Calculated properties

| compound | space group | case | functional | remark | log10 of the equilibrium association constant K = [XY]/([X][Y]) in dilute solution at 100 °C (pair and free-solute concentrations per host atom) | log10 of the equilibrium association constant K = [XY]/([X][Y]) in dilute solution at 400 °C (pair and free-solute concentrations per host atom) |
|---|---|---|---|---|---|---|
| copper | Fm-3m | Ti_Cu-O_i pair, supercell size: 108 sites | PBEsol on rescaled r2SCAN geometries | not checked against measurements; only an order of magnitude, with no vibrational entropy | 18.5 | 10.6 |